Q: What does RPBE + transition-state theory with r2SCAN vibrations give for the Si vacancy on Ir/Si-terminated MnP-type IrSi(010) (ideal cut) (remark: the same calculation in r2SCAN missed its lab check on pure metals' adatoms; the perfect crystal would probably distort at 0 K; a lower path may exist; this ideal face wouldn't be stable in equilibrium; the crystal distorts easily, so it may depend on the cell; may not be converged with the cell's size)?
A: The log10 of the surface mass-transport diffusivity δD in cm³/s at 100 °C (across [100], stoichiometric crystal) is -30.9, the log10 of the surface mass-transport diffusivity δD in cm³/s at 300 °C (across [100], stoichiometric crystal) is -23.2 and the log10 of the surface mass-transport diffusivity δD in cm³/s at 400 °C (across [100], stoichiometric crystal) is -21.1.